Relaxed structures from a DFT study of these cases:
- an N vacancy with added 2 H near the interface of Al2O3 on GaN(0001)
- an N vacancy near the interface of Al2O3 on GaN(0001)

They can include metastable forms and reference structures, such as a clean host or a free molecule. Learned potentials proposed many of the starting structures, and made any amorphous part.

A periodic cell (Al52Ga75H6N74O79, charge +3), relaxed in r2SCAN:
286
Lattice="11.4785 0 0 -0.4415 11.47 0 -0.3313 -0.3754 23.6772" pbc="T T T"
N 0.792 10.101 0.021
N 8.726 2.503 0.13
N 2.552 4 0.064
N 10.926 4.785 0.087
N 0.342 1.698 0.185
N 4.769 6.245 0.177
N 1.683 7.059 0.228
N 6.98 8.527 0.167
N 3.917 9.372 0.168
N 6.547 0.174 0.255
N 10.033 7.839 0.288
N 9.152 10.902 0.282
N 5.674 3.219 0.366
H 7.787 5.429 0.507
Ga 2.164 2.191 0.725
Ga 2.545 10.633 0.738
Ga 5.137 1.383 0.828
Ga 10.497 3 0.791
Ga 4.275 4.495 0.837
Ga 1.246 5.235 0.787
Ga 3.462 7.596 0.818
Ga 0.366 8.387 0.831
Ga 5.664 9.835 0.847
Ga 10.97 11.345 0.806
Ga 8.307 0.725 0.885
Ga 7.443 3.669 0.944
Ga 9.819 6.077 0.938
Ga 6.417 6.877 0.921
Ga 8.691 9.106 0.919
N 2.121 2.202 2.68
N 10.507 2.973 2.728
N 1.226 5.26 2.723
N 3.442 7.561 2.746
N 2.546 10.622 2.698
N 10.957 11.376 2.738
N 8.291 0.701 2.797
N 5.186 1.423 2.754
N 7.427 3.738 2.823
N 4.308 4.492 2.76
N 9.624 6.021 2.8
N 6.53 6.788 2.798
N 0.355 8.331 2.755
N 8.726 9.096 2.824
N 5.656 9.852 2.77
Ga 6.522 0.171 3.431
Ga 3.416 0.922 3.397
Ga 0.364 1.691 3.383
Ga 5.625 3.207 3.42
Ga 2.539 3.971 3.399
Ga 10.967 4.729 3.44
Ga 4.737 6.274 3.428
Ga 1.672 7.044 3.403
Ga 10.073 7.838 3.445
Ga 3.869 9.36 3.393
Ga 0.803 10.115 3.414
Ga 9.191 10.892 3.432
Ga 8.767 2.46 3.463
Ga 7.855 5.521 3.458
Ga 6.966 8.596 3.466
N 3.421 0.93 5.33
N 0.348 1.69 5.324
N 5.644 3.221 5.341
N 2.538 3.981 5.335
N 4.758 6.289 5.345
N 1.664 7.038 5.335
N 3.869 9.355 5.329
N 0.786 10.101 5.343
N 6.525 0.175 5.353
N 8.749 2.461 5.38
N 10.946 4.745 5.362
N 7.855 5.523 5.365
N 10.065 7.809 5.363
N 6.968 8.59 5.378
N 9.185 10.879 5.361
Ga -0.085 -0.09 6.012
Ga 8.291 0.669 6.017
Ga 5.185 1.436 5.99
Ga 2.101 2.196 6.004
Ga 10.521 2.957 6.023
Ga 7.41 3.733 6.004
Ga 4.31 4.496 5.969
Ga 1.23 5.263 6.017
Ga 9.623 6.026 6.012
Ga 6.528 6.802 5.999
Ga 3.425 7.571 5.977
Ga 0.353 8.321 6.01
Ga 8.749 9.095 6.015
Ga 5.629 9.868 6.005
Ga 2.542 10.621 6
N 8.286 0.661 7.95
N 5.174 1.443 7.919
N 2.094 2.194 7.946
N 7.411 3.734 7.933
N 4.314 4.507 7.892
N 9.61 6.018 7.939
N 6.539 6.814 7.919
N 3.421 7.572 7.906
N 0.347 8.307 7.945
N 8.763 9.088 7.944
N 5.628 9.881 7.935
N 2.53 10.62 7.933
N -0.08 -0.104 7.951
N 10.52 2.949 7.96
N 1.218 5.259 7.967
Ga 5.629 3.224 8.534
Ga 4.762 6.302 8.504
Ga 6.976 8.616 8.545
Ga 6.504 0.201 8.602
Ga 3.42 0.922 8.594
Ga 0.344 1.657 8.636
Ga 8.739 2.445 8.567
Ga 2.569 3.974 8.553
Ga 10.909 4.746 8.601
Ga 7.841 5.527 8.58
Ga 1.677 7.054 8.593
Ga 10.067 7.788 8.604
Ga 3.859 9.356 8.561
Ga 0.785 10.078 8.622
Ga 9.193 10.875 8.606
N 4.773 6.324 10.412
N 3.391 0.914 10.541
N 8.741 2.448 10.493
N 5.622 3.24 10.457
N 2.601 3.969 10.5
N 7.81 5.53 10.528
N 10.068 7.756 10.543
N 6.984 8.662 10.466
N 3.85 9.366 10.489
N 9.207 10.885 10.541
N 6.469 0.257 10.551
N 0.333 1.621 10.611
N 10.882 4.742 10.564
N 1.696 7.026 10.562
N 0.791 10.016 10.573
Ga 7.393 3.716 11.043
Ga 1.232 5.213 11.002
Ga 10.481 2.923 11.134
Ga 4.373 4.563 11.061
Ga 6.5 6.86 11.077
Ga 3.483 7.581 11.103
Ga 8.768 9.107 11.101
Ga 5.626 9.915 11.078
Ga 8.276 0.669 11.199
Ga 5.107 1.525 11.2
Ga 2.104 2.203 11.161
Ga 0.339 8.236 11.249
Ga 2.529 10.596 11.194
Ga 9.538 6.022 11.261
Ga -0.518 11.264 11.301
H 8.333 0.626 12.732
O 1.174 5.014 12.834
O 6.563 7.37 12.839
O 7.321 3.333 12.86
O 4.843 4.827 12.875
O 3.862 7.487 12.905
O 9.061 8.959 12.928
O 5.317 9.972 12.886
O 4.638 2.034 12.989
O 1.815 2.406 12.995
O 10.429 2.994 13.066
O 9.041 6.145 13.107
O 0.24 7.854 13.148
O -0.256 10.691 13.092
O 2.548 10.81 13.067
Al 8.119 7.663 13.645
Al 5.627 3.363 13.707
Al 8.766 2.879 13.838
Al 0.563 3.561 13.76
Al 5.278 8.362 13.8
Al 4.034 6.037 13.926
Al 0.879 6.383 13.901
Al 4.137 10.851 13.939
Al 10.566 9.18 14.053
Al 3.002 2.347 14.318
Al 1.134 11.126 14.275
O 8.675 1.337 14.755
O -0.261 5.257 14.792
Al 9.391 5.747 14.847
O 2.433 6.215 14.782
O 6.962 8.621 14.848
O 4.097 3.693 14.9
O 5.564 0.449 14.951
O 4.225 9.396 14.976
O 3.089 0.717 15.147
O 9 4.025 15.119
O 5.08 6.847 15.078
O 9.71 7.635 15.078
O 0.427 0.772 15.153
O 6.638 2.97 15.192
O 0.743 9.63 15.237
O 9.454 10.231 15.223
O 1.396 3.138 15.324
Al 10.157 0.484 15.351
Al 7.034 1.174 15.551
O 7.588 5.979 15.578
Al 7.959 9.64 15.923
Al 6.516 7.315 16.097
Al 7.492 4.24 16.161
Al 4.519 0.818 16.422
Al 0.627 1.981 16.544
Al 2.422 6.501 16.517
O 7.257 11.092 16.546
Al 4.298 3.976 16.61
Al -0.109 5.042 16.568
Al 4.074 9.154 16.658
O 10.346 1.421 16.838
O 9.779 5.836 16.915
Al 9.664 7.634 16.943
O 2.591 8.217 16.912
Al 0.999 9.143 16.893
O 0.769 6.453 16.972
O 3.791 2.363 17.135
O 5.897 4.628 17.117
O 8.006 8.269 17.068
O 6.131 1.435 17.173
O 3.227 5.197 17.419
O 5.359 8.087 17.351
O 10.797 8.909 17.45
O 3.965 10.763 17.447
O -0.014 3.553 17.503
O 8.497 3.824 17.703
Al 7.134 0.364 18.044
Al 9.551 2.454 17.986
O 1.505 1.37 18.077
Al 9.109 5.385 18.549
O 1.568 9.882 18.506
Al 3.038 2.23 18.688
O 8.461 1.209 18.755
Al 5.849 4.786 18.848
O 9.701 7.212 19.002
Al 5.084 7.733 19.054
Al 10.251 9.3 19.113
Al 1.501 -0.031 19.241
O 2.113 3.644 19.342
Al 2.939 5.304 19.327
Al 4.071 10.685 19.328
O 5.896 10.808 19.251
O 4.831 3.419 19.367
Al 0.274 3.481 19.372
O 7.471 5.301 19.45
O 4.663 6.062 19.373
O 8.666 10.135 19.395
O -0.654 11.03 19.356
O 10.537 2.205 19.504
O 10.649 4.94 19.5
O 1.678 6.626 19.5
O 3.756 8.837 19.462
O 3.388 0.675 19.593
Al 1.946 8.441 19.647
Al 9.821 0.515 19.683
Al -0.196 6.673 19.803
Al 7.091 9.701 19.884
O 6.516 8.084 19.967
O 0.107 8.515 20.089
Al 5.193 3.009 21.005
O 1.604 -0.242 21.156
Al 7.575 5.146 21.195
O 0.542 3.638 21.321
O 3.119 5.1 21.261
O 3.989 10.653 21.313
O 9.23 0.659 21.424
O 6.597 2.116 21.427
O 2.038 8.665 21.47
O 3.572 2.361 21.573
O 8.84 3.918 21.575
O 5.865 4.731 21.582
O 10.766 6.328 21.556
Al 3.218 0.498 21.667
Al 0.476 9.602 21.747
O 7.22 9.731 21.667
Al 2.266 3.646 21.842
Al 10.575 4.537 21.848
O 7.965 6.779 21.811
O 4.831 7.624 21.764
O 9.987 9.241 21.754
Al 8.257 2.152 21.916
Al 6.615 8.043 21.896
Al 4.512 5.879 21.982
Al 3.67 9.02 21.976
Al 9.6 7.506 22.134
Al 8.742 10.481 22.138
H -0.002 1.305 22.84
H 6.206 -0.212 22.909
H 1.347 6.725 22.884
H 5.536 2.711 23.057
N 3.118 0.537 23.656

A periodic cell (Al52Ga75H6N74O79, charge +1), relaxed in r2SCAN:
286
Lattice="11.4785 0 0 -0.4415 11.47 0 -0.3313 -0.3754 23.6772" pbc="T T T"
N 0.801 10.113 0.037
N 2.551 3.974 0.071
N 11.04 4.742 0.13
N 0.317 1.685 0.208
N 8.663 2.589 0.17
N 4.702 6.228 0.191
N 6.979 8.405 0.19
N 3.918 9.358 0.193
N 6.54 0.12 0.286
N 1.684 7.06 0.259
N 10.091 7.905 0.29
N 9.124 10.919 0.309
N 5.618 3.143 0.384
Ga 2.147 2.177 0.728
Ga 5.135 1.344 0.845
Ga 10.461 3.012 0.802
Ga 4.273 4.463 0.828
Ga 1.274 5.226 0.816
Ga 9.754 6.06 0.784
Ga 3.48 7.571 0.836
Ga 0.375 8.39 0.845
Ga 2.549 10.621 0.754
Ga 10.95 11.335 0.818
Ga 8.275 0.79 0.89
Ga 7.323 3.984 0.93
Ga 6.549 6.518 0.894
Ga 8.671 9.076 0.909
Ga 5.699 9.74 0.86
N 2.112 2.189 2.692
N 10.497 2.962 2.746
N 9.607 6.01 2.721
N 2.538 10.61 2.717
N 8.282 0.692 2.81
N 5.172 1.4 2.779
N 4.301 4.475 2.769
N 1.233 5.252 2.753
N 6.51 6.787 2.839
N 3.434 7.553 2.77
N 0.356 8.324 2.775
N 8.715 9.085 2.826
N 5.651 9.837 2.787
N 10.95 11.365 2.755
N 7.409 3.716 2.861
Ga 6.518 0.154 3.427
Ga 3.407 0.911 3.403
Ga 0.349 1.687 3.381
Ga 8.74 2.463 3.447
Ga 5.63 3.193 3.413
Ga 2.539 3.961 3.403
Ga 10.94 4.742 3.398
Ga 7.844 5.512 3.438
Ga 4.745 6.266 3.421
Ga 1.671 7.036 3.409
Ga 10.057 7.802 3.399
Ga 3.868 9.346 3.395
Ga 0.792 10.103 3.42
Ga 9.174 10.877 3.418
Ga 6.953 8.561 3.451
N 3.411 0.919 5.345
N 0.343 1.682 5.333
N 2.531 3.968 5.349
N 10.936 4.742 5.347
N 10.058 7.795 5.345
N 3.863 9.346 5.342
N 6.519 0.164 5.362
N 8.744 2.449 5.387
N 5.631 3.209 5.356
N 7.856 5.515 5.372
N 4.747 6.276 5.36
N 1.658 7.031 5.351
N 6.964 8.584 5.387
N 0.779 10.094 5.357
N 9.179 10.869 5.362
Ga 8.288 0.661 6.006
Ga 5.18 1.427 5.986
Ga 2.094 2.186 6.003
Ga 10.511 2.955 6.005
Ga 7.405 3.726 5.987
Ga 4.304 4.486 5.968
Ga 1.217 5.252 6.003
Ga 9.616 6.018 5.999
Ga 6.525 6.79 5.983
Ga 3.421 7.559 5.976
Ga 0.339 8.309 5.997
Ga 8.744 9.081 5.997
Ga 5.628 9.856 5.998
Ga 2.536 10.61 6
Ga 10.943 11.373 6.005
N 5.169 1.434 7.925
N 7.407 3.727 7.934
N 4.308 4.499 7.901
N 9.607 6.011 7.94
N 6.534 6.806 7.92
N 3.416 7.564 7.915
N 0.34 8.3 7.945
N 8.76 9.079 7.941
N 5.624 9.873 7.939
N 2.525 10.612 7.94
N -0.085 -0.111 7.954
N 8.284 0.653 7.951
N 2.089 2.186 7.955
N 10.517 2.944 7.958
N 1.211 5.25 7.968
Ga 5.627 3.217 8.527
Ga 2.563 3.968 8.549
Ga 4.76 6.294 8.5
Ga 6.973 8.607 8.536
Ga 6.502 0.193 8.594
Ga 3.417 0.914 8.592
Ga 0.338 1.651 8.631
Ga 8.735 2.439 8.556
Ga 10.904 4.739 8.594
Ga 7.837 5.52 8.57
Ga 1.67 7.046 8.584
Ga 10.062 7.78 8.598
Ga 3.856 9.349 8.557
Ga 0.779 10.07 8.616
Ga 9.188 10.865 8.597
N 4.771 6.318 10.415
N 6.469 0.251 10.547
N 3.39 0.908 10.543
N 8.739 2.443 10.491
N 5.62 3.236 10.456
N 2.597 3.964 10.502
N 7.808 5.526 10.53
N 10.064 7.749 10.545
N 6.98 8.659 10.465
N 3.847 9.361 10.49
N 9.205 10.877 10.54
N 0.331 1.615 10.614
N 10.877 4.736 10.566
N 1.692 7.02 10.563
N 0.788 10.008 10.574
Ga 7.39 3.711 11.039
Ga 1.227 5.208 11
Ga 10.479 2.917 11.134
Ga 4.37 4.557 11.06
Ga 6.498 6.858 11.074
Ga 3.48 7.577 11.097
Ga 8.764 9.1 11.1
Ga 5.622 9.913 11.076
Ga 8.275 0.663 11.193
Ga 5.111 1.518 11.196
Ga 2.105 2.197 11.161
Ga 0.335 8.229 11.249
Ga 2.526 10.591 11.193
Ga 9.535 6.016 11.264
Ga -0.521 11.256 11.298
H 8.329 0.618 12.727
O 1.162 5.012 12.835
O 6.559 7.373 12.839
O 7.319 3.335 12.859
O 4.828 4.817 12.881
O 3.861 7.494 12.901
O 9.056 8.95 12.928
O 5.307 9.986 12.886
O 4.661 2.011 12.985
O 1.824 2.408 12.993
O 10.428 2.991 13.07
O 9.045 6.144 13.116
O -0.262 10.684 13.092
O 2.539 10.803 13.067
O 0.236 7.845 13.151
Al 5.622 3.35 13.714
Al 8.114 7.657 13.652
Al 8.761 2.886 13.842
Al 0.564 3.558 13.763
Al 5.273 8.377 13.803
Al 4.036 6.046 13.922
Al 0.873 6.376 13.911
Al 4.127 10.877 13.947
Al 10.56 9.172 14.062
Al 1.128 11.111 14.274
Al 2.975 2.352 14.357
O 8.677 1.339 14.749
O -0.253 5.242 14.809
O 2.435 6.21 14.776
O 6.957 8.632 14.844
O 4.114 3.672 14.917
Al 9.391 5.754 14.866
O 5.577 0.454 14.963
O 4.224 9.412 14.977
O 3.106 0.703 15.142
O 8.994 4.032 15.118
O 5.078 6.856 15.073
O 9.709 7.643 15.087
O 0.433 0.767 15.153
O 6.649 2.973 15.195
O 0.729 9.619 15.236
O 9.446 10.238 15.214
O 1.427 3.112 15.309
Al 10.159 0.488 15.35
Al 7.045 1.179 15.563
O 7.574 5.985 15.567
Al 7.957 9.644 15.927
Al 6.511 7.324 16.102
Al 7.492 4.247 16.172
Al 4.534 0.824 16.436
Al 2.424 6.514 16.512
Al 0.633 1.984 16.552
Al 4.315 3.981 16.631
Al -0.12 5.072 16.599
O 7.266 11.099 16.555
Al 4.07 9.168 16.663
O 10.346 1.438 16.823
O 9.758 5.842 16.9
O 0.755 6.506 16.939
O 2.59 8.23 16.888
Al 0.981 9.127 16.898
Al 9.657 7.642 16.977
O 3.803 2.363 17.144
O 5.914 4.629 17.15
O 7.992 8.266 17.058
O 6.148 1.443 17.18
O 5.351 8.095 17.341
O 3.222 5.204 17.401
O 10.772 8.945 17.45
O 0.019 3.555 17.472
O 3.973 10.773 17.451
O 8.507 3.828 17.699
Al 9.559 2.458 17.991
Al 7.145 0.371 18.06
O 1.517 1.36 18.064
O 1.552 9.876 18.499
Al 9.106 5.39 18.563
Al 3.047 2.228 18.7
O 8.476 1.219 18.756
Al 5.882 4.791 18.898
O 9.704 7.228 18.967
Al 5.074 7.745 19.052
Al 10.242 9.315 19.134
Al 1.503 -0.033 19.242
O 2.123 3.652 19.306
Al 2.958 5.304 19.337
O 4.67 6.069 19.343
Al 4.072 10.688 19.348
O 5.893 10.837 19.266
O 4.842 3.427 19.386
Al 0.287 3.507 19.373
O 10.694 4.977 19.396
O 3.74 8.847 19.432
O 8.652 10.15 19.392
O -0.658 11.043 19.361
O 10.566 2.213 19.483
O 7.506 5.289 19.499
O 1.69 6.63 19.489
O 3.385 0.666 19.584
Al 9.825 0.535 19.711
Al 1.94 8.446 19.659
Al -0.198 6.673 19.804
Al 7.082 9.726 19.918
O 6.484 8.127 19.957
O 0.103 8.506 20.085
Al 5.199 3.035 21.039
O 1.603 -0.235 21.153
O 3.145 5.084 21.249
O 0.558 3.672 21.291
Al 7.65 5.18 21.289
O 3.978 10.643 21.317
O 9.225 0.675 21.44
O 6.599 2.124 21.425
O 8.911 3.869 21.502
O 10.744 6.305 21.539
O 2.033 8.679 21.474
O 3.559 2.354 21.558
O 5.891 4.766 21.579
Al 3.214 0.496 21.695
O 8 6.905 21.675
O 10.001 9.287 21.739
O 7.209 9.751 21.693
O 4.816 7.627 21.755
Al 0.473 9.622 21.776
Al 2.271 3.649 21.866
Al 10.596 4.516 21.942
Al 6.611 8.049 21.928
Al 8.247 2.181 21.964
Al 4.512 5.881 22.03
Al 3.664 9.014 22.013
Al 9.617 7.533 22.146
Al 8.733 10.5 22.172
H 6.201 -0.255 22.941
H -0.03 1.294 22.864
H 1.352 6.717 22.916
H 5.543 2.644 23.088
H 8.414 5.348 23.3
N 3.103 0.516 23.666

A periodic cell (Al52Ga75H6N74O79, net moment 1 μB), relaxed in r2SCAN:
286
Lattice="11.4785 0 0 -0.4415 11.47 0 -0.3313 -0.3754 23.6772" pbc="T T T"
N 8.71 2.511 0.106
N 2.517 4.017 0.067
N 10.931 4.832 0.121
N 0.827 10.14 0.054
N 6.549 0.177 0.227
N 0.316 1.728 0.193
N 4.774 6.245 0.159
N 7.012 8.559 0.185
N 3.922 9.376 0.195
H 7.367 5.229 0.333
N 1.709 7.08 0.25
N 10.137 7.933 0.294
N 9.165 10.924 0.282
Ga 5.136 1.456 0.67
Ga 2.151 2.21 0.694
Ga 7.241 3.625 0.735
Ga 4.304 4.461 0.733
Ga 8.306 0.747 0.847
Ga 10.458 3.058 0.773
Ga 1.229 5.262 0.789
Ga 6.531 6.795 0.799
Ga 3.511 7.568 0.795
Ga 5.693 9.833 0.819
Ga 2.569 10.642 0.759
Ga 10.976 11.369 0.799
Ga 9.641 6.14 0.855
Ga 0.417 8.413 0.856
Ga 8.725 9.114 0.893
N 5.198 1.443 2.665
N 2.124 2.209 2.668
N 10.511 2.99 2.723
N 7.406 3.726 2.696
N 4.322 4.489 2.706
N 1.247 5.273 2.735
N 6.554 6.784 2.743
N 3.465 7.564 2.743
N 2.565 10.631 2.72
N 10.971 11.389 2.743
N 8.302 0.704 2.775
N 9.661 6.043 2.802
N 0.392 8.35 2.786
N 8.754 9.104 2.817
N 5.673 9.858 2.76
Ga 3.445 0.945 3.347
Ga 5.64 3.215 3.348
Ga 6.523 0.188 3.368
Ga 0.366 1.712 3.358
Ga 8.747 2.487 3.385
Ga 2.563 3.983 3.355
Ga 10.974 4.757 3.403
Ga 7.876 5.506 3.361
Ga 4.777 6.268 3.358
Ga 1.702 7.05 3.394
Ga 10.096 7.834 3.418
Ga 6.986 8.578 3.406
Ga 3.893 9.358 3.368
Ga 0.819 10.133 3.413
Ga 9.198 10.899 3.403
N 6.535 0.183 5.317
N 3.44 0.94 5.305
N 0.363 1.698 5.316
N 8.758 2.472 5.334
N 5.659 3.224 5.3
N 2.557 3.986 5.315
N 7.871 5.516 5.312
N 4.778 6.289 5.309
N 1.685 7.043 5.342
N 6.987 8.589 5.347
N 3.886 9.357 5.32
N 9.202 10.888 5.349
N 10.966 4.749 5.352
N 10.086 7.818 5.359
N 0.803 10.113 5.353
Ga 4.33 4.5 5.928
Ga 6.55 6.795 5.948
Ga -0.071 -0.078 5.996
Ga 8.303 0.683 5.968
Ga 5.202 1.446 5.953
Ga 2.12 2.204 5.974
Ga 10.528 2.964 5.987
Ga 7.424 3.74 5.955
Ga 1.247 5.263 5.993
Ga 9.633 6.027 5.967
Ga 3.453 7.568 5.951
Ga 0.37 8.326 5.994
Ga 8.764 9.098 5.981
Ga 5.653 9.869 5.959
Ga 2.566 10.631 5.975
N -0.059 -0.095 7.949
N 8.307 0.668 7.917
N 5.191 1.447 7.896
N 2.112 2.198 7.933
N 10.535 2.95 7.944
N 7.43 3.738 7.901
N 4.33 4.509 7.869
N 9.624 6.02 7.916
N 6.559 6.812 7.891
N 3.445 7.572 7.898
N 0.367 8.312 7.944
N 8.781 9.091 7.928
N 5.649 9.879 7.904
N 2.551 10.627 7.923
N 1.236 5.258 7.962
Ga 8.752 2.45 8.541
Ga 5.651 3.231 8.502
Ga 2.589 3.975 8.543
Ga 4.786 6.299 8.486
Ga 6.994 8.614 8.515
Ga 3.881 9.36 8.539
Ga 6.527 0.199 8.558
Ga 3.438 0.929 8.582
Ga 0.366 1.668 8.63
Ga 10.921 4.748 8.579
Ga 7.859 5.527 8.556
Ga 1.697 7.055 8.576
Ga 10.083 7.787 8.584
Ga 0.807 10.083 8.611
Ga 9.21 10.88 8.58
N 5.646 3.249 10.426
N 4.796 6.318 10.406
N 7.003 8.661 10.445
N 6.502 0.244 10.505
N 3.412 0.921 10.535
N 8.754 2.449 10.476
N 2.617 3.97 10.501
N 7.829 5.529 10.516
N 10.085 7.75 10.536
N 3.869 9.369 10.477
N 9.231 10.885 10.524
N 0.362 1.633 10.623
N 10.892 4.741 10.552
N 1.714 7.027 10.557
N 0.815 10.017 10.573
Ga 7.406 3.716 11.044
Ga 1.242 5.213 10.995
Ga 10.49 2.925 11.135
Ga 4.394 4.554 11.062
Ga 6.525 6.863 11.067
Ga 3.505 7.582 11.088
Ga 8.787 9.107 11.086
Ga 5.647 9.916 11.062
Ga 8.294 0.667 11.176
Ga 5.159 1.516 11.165
Ga 2.139 2.209 11.203
Ga 0.355 8.235 11.246
Ga 2.553 10.606 11.199
Ga 9.549 6.018 11.27
Ga -0.496 11.27 11.293
H 8.332 0.622 12.71
O 1.133 5.027 12.826
O 6.594 7.377 12.83
O 4.794 1.935 12.935
O 7.326 3.357 12.864
O 4.799 4.781 12.899
O 3.888 7.492 12.89
O 9.084 8.961 12.914
O 5.345 9.981 12.876
O 1.839 2.448 13.042
O 10.407 2.995 13.07
O 9.042 6.127 13.125
O -0.24 10.712 13.088
O 2.568 10.819 13.078
O 0.239 7.853 13.152
Al 5.611 3.304 13.727
Al 8.152 7.669 13.656
Al 0.518 3.594 13.777
Al 5.304 8.366 13.807
Al 8.738 2.883 13.868
Al 4.037 6.048 13.92
Al 0.858 6.379 13.922
Al 4.172 10.874 13.933
Al 10.581 9.2 14.06
Al 1.145 11.141 14.293
Al 2.846 2.396 14.522
O 8.662 1.321 14.753
O -0.275 5.223 14.797
O 2.434 6.196 14.765
O 6.973 8.61 14.849
Al 9.348 5.724 14.902
O 5.543 0.454 14.999
O 4.108 3.619 14.958
O 4.257 9.404 14.974
O 5.092 6.846 15.061
O 9.663 7.622 15.083
O 3.047 0.728 15.191
O 0.427 0.783 15.172
O 6.643 2.954 15.212
O 8.974 4.006 15.158
O 0.727 9.628 15.216
O 9.45 10.24 15.206
Al 10.154 0.493 15.365
O 1.355 3.152 15.359
Al 7.028 1.157 15.59
O 7.534 5.93 15.65
Al 7.97 9.629 15.933
Al 6.51 7.309 16.13
Al 7.452 4.204 16.262
Al 4.507 0.821 16.48
Al 2.423 6.487 16.516
Al 0.62 1.979 16.628
Al -0.129 5.039 16.594
O 7.26 11.078 16.554
Al 4.323 3.954 16.692
Al 4.078 9.143 16.666
O 10.336 1.429 16.843
O 2.583 8.215 16.844
O 9.753 5.809 16.896
O 0.748 6.476 16.908
Al 0.989 9.123 16.878
Al 9.649 7.608 16.996
O 7.989 8.261 17.07
O 6.144 1.412 17.209
O 3.78 2.349 17.2
O 5.903 4.49 17.323
O 3.221 5.196 17.411
O 5.336 8.042 17.357
O 10.774 8.925 17.401
O 3.98 10.745 17.45
O -0.018 3.553 17.516
O 8.509 3.803 17.738
Al 9.553 2.442 18.02
Al 7.14 0.33 18.082
O 1.518 1.415 18.117
O 1.548 9.871 18.466
Al 9.083 5.375 18.591
O 8.486 1.172 18.749
Al 3.217 2.291 18.878
O 9.722 7.201 18.925
Al 5.832 4.585 19.142
Al 5.065 7.67 19.08
Al 10.279 9.329 19.081
Al 1.527 -0.013 19.204
O 5.913 10.738 19.254
O -0.643 11.049 19.279
Al 0.281 3.486 19.407
O 2.104 3.679 19.364
Al 2.932 5.311 19.4
O 4.65 5.993 19.402
O 3.732 8.816 19.399
O 8.68 10.105 19.388
Al 4.087 10.65 19.354
O 10.535 2.21 19.519
O 10.66 4.957 19.469
O 7.495 5.293 19.5
O 1.684 6.639 19.468
O 3.377 0.596 19.571
O 4.748 3.192 19.557
Al 1.931 8.453 19.649
Al 9.841 0.504 19.697
Al -0.189 6.67 19.788
O 6.515 8.022 19.949
Al 7.115 9.627 19.901
O 0.096 8.502 20.037
O 1.552 -0.227 21.132
O 6.683 1.934 21.312
O 0.51 3.659 21.326
O 5.853 4.567 21.323
O 3.139 5.119 21.308
Al 7.565 5.291 21.287
O 3.957 10.644 21.318
O 9.289 0.652 21.425
Al 5.21 2.844 21.434
O 3.388 2.28 21.543
O 2.01 8.706 21.464
O 8.832 3.977 21.611
O 10.897 6.349 21.558
O 8.251 6.947 21.618
Al 3.149 0.47 21.67
O 4.758 7.692 21.7
O 7.263 9.675 21.664
Al 2.24 3.668 21.848
O 10.091 9.338 21.756
Al 0.482 9.66 21.786
Al 8.276 2.16 21.889
Al 10.567 4.577 21.908
Al 4.649 5.887 21.95
Al 6.656 7.927 21.918
Al 3.647 9.026 22.01
Al 9.773 7.583 22.145
Al 8.753 10.482 22.139
H 6.397 6.268 22.391
H -0.037 1.331 22.848
H 6.252 -0.219 22.881
H 1.358 6.734 22.907
N 3.077 0.516 23.649
N 5.212 2.818 23.63
